Computed values

DFT-PBE predicts that Hf2ZrTiO8 (Amm2, No. 38) (remark: doubtful) has a reciprocal of the direction-averaged inverse hole effective mass of 1.634 m₀.